BaCaHgP2 in P1, ordering with P1 symmetry, 57% of pairs unlike; PET-MAD-S 1.6+D3(BJ) (machine-learned potential); total energy with respect to the Cmc21-ordered phase 58.05 meV per atom
InSbTe3 in Cmm2; HSE06+D3(BJ) (remark: doubtful: it includes the strain energy of another functional's geometry); total energy with respect to the Cmc21-ordered phase 35.15 meV per atom
NaSnBr3 in P1, ordering with Cm symmetry, 57% of pairs unlike; rev-vdW-DF2; total energy with respect to the Cmc21-ordered phase 0.417 meV per atom